First-principles data

1. amorphous In₂O₃, In atom (neighbours O at 2.11, 2.12, 2.12 and 2.13 Å; H at 2.05 Å; nearest metal In at 3.27 Å; 2.05 Å from the defect) at interstitial H (charge -1; as H on metal; nearest metals In at 2.0 Å, In at 2.1 Å, In at 2.4 Å, In at 2.8 Å and In at 3.3 Å): LAK ΔSCF on r2SCAN geometries (remark: not checked against measurements; a learned potential made the glass; usually not the lowest form at this charge; without the cell's charged background, about 0.2 eV higher per unit of positive charge) indium 3d core-level binding energy minus its mean value in the film without defects 0.28 eV
2. amorphous In-Ga-Zn oxide (In:Ga:Zn = 10:1:1), In atom (with a share of the trapped electrons; neighbours O at 2.14, 2.14, 2.17 and 2.20 Å; nearest metal Ga at 2.76 Å; 1.41 Å from the defect) at an O vacancy (charge 0; the missing O was bonded to 2 In, 1 Ga and 1 Zn; nearest metals In at 1.4 Å, Ga at 1.7 Å, In at 2.5 Å, Zn at 2.6 Å and In at 3.5 Å): LAK ΔSCF on r2SCAN geometries (remark: not checked against measurements; a learned potential made the glass) indium 3d core-level binding energy minus its mean value in the film without defects -0.68 eV